r2SCAN+rVV10//rev-vdW-DF2 gives the bond scission of adsorbed CH2C(O)CHC(O)O that gives CH2C(O)CHCO* and O* on rhodium (100) (remark: the same calculation in rev-vdW-DF2 missed its lab check) an activation barrier relative to the adsorbed reactant of 1.35 eV.
r2SCAN+rVV10//rev-vdW-DF2 predicts that the dissociation step *CHNC → *CH + *CN on the (110) facet of CoSi2 terminated by both Co and Si (remark: the same calculation in rev-vdW-DF2 missed its lab check) has an activation barrier relative to the adsorbed reactant of 1.26 eV.
rev-vdW-DF2 gives the reaction Ru(dmbd)(CO)3* → Ru(CH3C(CH2)C(CH2)CH2)(CO)3* + H* on Al-terminated RuAl(100) precovered with 22.3 Ru per nm² (1.61 nm² cell, dmbd: 2,3-dimethylbutadiene) (remark: this method missed its lab check on clean surfaces' barriers; an adsorbed state may be short-lived; it may split as it lands; the search may have missed a lower arrangement of the layer) an activation barrier relative to the adsorbed reactant of 0.28 eV.
RPBE//rev-vdW-DF2 gives dissociation of adsorbed cyclo[CH2CH2CH2CHCH] into adsorbed cyclo[CH2CH2CHCHCH] and adsorbed H on the Si-terminated ZrSi2(021) slab (axis convention c < a < b) an activation barrier relative to the adsorbed reactant of 1.30 eV and an E_TS relative to the gas-phase reactant of 1.03 eV.